tetragonal Li$_{2}$BaGeO$_{4}$ (space group #121) | DD-r2SCANH with spin-orbit coupling | calculated electronic band gap 7.28 eV
trigonal Na$_{3}$(N$_{3}$)$_{2}$F (space group #164) | HSE | calculated electronic band gap 5.50 eV
PdInSb (space group F-43m) | r2SCAN+rVV10 | calculated electronic band gap 0.00 eV
tetragonal NaLi$_{3}$S$_{2}$ (space group #129) | HSE | calculated electronic band gap 4.18 eV